formula	system	theory	remark	Ea from the adsorbed reactant [eV]
C2H5(ads) → CH3CH(ads) + H(ads) on the Rh(211) surface	-	r2SCAN+rVV10//rev-vdW-DF2	the same calculation in rev-vdW-DF2 missed its lab check; the slab's lower magnetic state isn't used	0.32
the reaction TiI* → Ti* + I* on Al-terminated Al3Ti(110)	-	optB88-vdW//rev-vdW-DF2	the same calculation in rev-vdW-DF2 missed its lab check	0.83
breakdown of CCN already adsorbed on Al/Rh-terminated RhAl(110) into CN* and adsorbed C	-	optB88-vdW//rev-vdW-DF2	the same calculation in rev-vdW-DF2 missed its lab check; the surface itself rearranges; a lower path, on which other bonds change too, may exist	1.64
the reaction cyclo[C(C(C)(CH2))CHCHC(CO)CHCH]* → cyclo[C(CC)CHCHC(CO)CHCH]* + CH2* on Ru(10-11)	-	rev-vdW-DF2	this method missed its lab check	0.99
CHCHCCCHO* → CCCHO* + C2H2* on Mo(321)	-	r2SCAN+rVV10//rev-vdW-DF2	the same calculation in rev-vdW-DF2 missed its lab check	0.53
the reaction cyclo[C(CH2CH3)(O)CHCHCHCH]* → CH3CH2C(O)CHCHCHCH* on Ni(111)	-	RPBE//rev-vdW-DF2	-	0.73
CH2OH* → CH2* + OH* on Ir(111)	-	r2SCAN+rVV10//rev-vdW-DF2	the same calculation in rev-vdW-DF2 missed its lab check; further bonds break past the saddle	0.79
surface reaction SiI2OC(CH3)(CHC(CH3)(O))(ads) → acac(ads) + SiI2(ads) on IrSi(011) with Si termination (lattice parameters b < a < c)	acac: acetylacetonate	r2SCAN+rVV10//rev-vdW-DF2	the same calculation in rev-vdW-DF2 missed its lab check	1.37
CH3OH* → CH3* + OH* on the Sc/Si-terminated ScSi(010) surface (lattice parameters c < a < b)	-	rev-vdW-DF2	this method missed its lab check; the program warned about an electronic state	0.84
fragmentation of the cyclic adsorbate CH(SiH)CHCHCHCH into Cp and SiH adspecies on the nickel-terminated (100) facet of delta-Ni2Si in the b < a < c setting	-	RPBE//rev-vdW-DF2	-	0.61
the reaction SiN(CH3)2* → N(CH3)2* + Si* on Si-terminated Mo5Si3(110)	-	r2SCAN+rVV10//rev-vdW-DF2	the same calculation in rev-vdW-DF2 missed its lab check	1.19
reaction Ta((CH3)3CN)(N(CH3)2)2* → Ta(N(CH3)2)2* + (CH3)3CN* on N-terminated ε-TaN(10-11)	-	optB88-vdW//rev-vdW-DF2	the same calculation in rev-vdW-DF2 missed its lab check; the saddle has no imaginary mode on a rigid slab	1.09